Calculated properties

| Formula | System | Theory | Remark | Result |
|---|---|---|---|---|
| silylated SiO2 (α-cristobalite, (101) face) with 2.4 –OSi(CH₃)₃ and 2.4 residual OH per nm² | C atom (in a molecule with no bond to the surface; bonded to 3 H and N; one of 4 alike) of intact adsorbed Mo(NtBu)2(NMe2)2, at a coverage of 0.61/nm² | PBEsol ΔSCF on r²SCAN+rVV10 geometries | its lab check passed, but had no case like this; one of several forms of this termination | C 1s binding energy (referenced to the vacuum level of the adsorbate-free surface, calibrated to one measured line) 289.85 eV |
| unsupported (101) nanosheet comprising 6 cationic layers of t-Hf0.5Zr0.5O2 (P42/nmc) | indexed on a 3.6 × 3.6 × 5.2 Å cell, Hf and Zr in alternate planes, bare, doped with 1 Y for Hf and 1 interstitial H per 45 Å² cell, dopants in the outermost cation layer | r²SCAN on r²SCAN+rVV10 geometries | not checked against measurements | incorporation energy of Y from bixbyite Y2O3 and H2O, with monoclinic HfO2 as by-product -1.920 eV per Y; dopant-induced shift in the vacuum-level step ΔE_vac (dopant side minus far side) -1.33 eV |
| amorphous In-Ga oxide (In:Ga = 2:1) | O atom (bonded to 3 In and 1 Ga at 1.95 to 2.22 Å), defect-free, quenched sample 7 | DFT (r2SCAN) | such values missed their lab check; a learned potential made the glass | C_Q(¹⁷O) -1.91 MHz; EFG asymmetry parameter η 0.78 |
| the reaction Ti(CH3)2Cp2* → Ti(CH2)(CH3)Cp2* + H* on Si-terminated C54-TiSi2(111) precovered with 3.9 N(CH3)2 per nm² | 1.82 nm² cell | rev-vdW-DF2 | this method missed its lab check on clean surfaces' barriers; the barrier may be too high, as the path starts above the reactants' lowest state; the layer rearranges into a higher form than its reference, and a lower one may exist; the search may have missed a lower arrangement of the layer; only an estimate, as no saddle converged | intrinsic activation energy of the surface step, from the adsorbed reactant 2.18 eV; transition-state energy referenced to the vapour-phase reactant 1.63 eV; coverage-induced shift of the transition-state energy from its clean-surface value, both relative to the gas phase 1.82 eV |